DFT results

According to ωB97X-D3(BJ), gaseous Co(acac)(C4H6)⁺ (quartet, cation of: (acetylacetonato)(butadiene)cobalt) (remark: a ground state's spin is unsure) has a Hirshfeld charge on Co of 0.46 e, a q_Hirshfeld(acac) of 0.03 e, a Hirshfeld charge on the butadiene ligand of 0.51 e, a Hirshfeld N_α − N_β for the Co atom of 2.61, a Hirshfeld spin population of the pentane-2,4-dionato ligand of 0.27 and a Hirshfeld spin population on the butadiene ligand of 0.13.

At the ωB97X-D3(BJ) level, gaseous CoCp(vtms)⁺ (quartet, cation of: (cyclopentadienyl)(vinyltrimethylsilane)cobalt) (remark: a ground state's spin is unsure) shows a Hirshfeld charge on Co of 0.40 e, a Hirshfeld charge on the Cp ligand of 0.18 e, a Hirshfeld charge on the vinyltrimethylsilane ligand of 0.42 e, a Hirshfeld N_α − N_β for the Co atom of 2.50, a sum of Hirshfeld atomic spin populations over the Cp ligand of 0.40 and a Hirshfeld spin population on the vinyltrimethylsilane ligand of 0.09.

At the ωB97X-D3(BJ) level, gaseous CoCp(PF3) (name: (cyclopentadienyl)(trifluorophosphine)cobalt) shows a Hirshfeld charge on Co of 0.08 e, a Hirshfeld charge on the Cp ligand of -0.11 e, a PF3 Hirshfeld charge of 0.02 e, a Hirshfeld N_α − N_β for the Co atom of 1.86, a sum of Hirshfeld atomic spin populations over the Cp ligand of 0.14 and a Hirshfeld spin population on the trifluorophosphine ligand of 0.00.